DFT results

We ran PBEsol on rescaled r2SCAN geometries on Al3Ni2 [P-3m1] (remark: not checked against measurements) and found that its bulk ballistic G/A along [0001] (T = 300 K) is 0.462 ×10¹⁵ S/m². When Al3Ru2 [I4/mmm] is calculated with RPBE on rescaled r2SCAN geometries (remark: not checked against measurements), the bulk ballistic G/A along [010] (T = 300 K) is 0.478 ×10¹⁵ S/m². When AlNb3 [Pm-3n] is calculated with PBEsol on rescaled r2SCAN geometries (remark: not checked against measurements), the bulk ballistic G/A along [001] (T = 300 K) is 0.967 ×10¹⁵ S/m². When Pt2Si [I4/mmm] is calculated with r²SCAN (remark: not checked against measurements), the bulk ballistic G/A along [010] (T = 300 K) is 0.497 ×10¹⁵ S/m². When Al3Pt2 [P-3m1] is calculated with RPBE on rescaled r2SCAN geometries (remark: not checked against measurements), the bulk ballistic G/A along [2-1-10] (T = 300 K) is 0.474 ×10¹⁵ S/m². We ran PBEsol on rescaled r2SCAN geometries on Ti [P63/mmc] (remark: not checked against measurements) and found that its bulk ballistic G/A along [0001] (T = 300 K) is 0.739 ×10¹⁵ S/m².